- hexagonal SrCuGe(11-20) (P-6m2), 12.5 Å thick film: PBEsol surface energy 1.00 J m-2
- tetragonal Pb5SSe3Te(1 0 0) (I4mm), 8.7 Å thick film: PBEsol surface energy 0.31 J m-2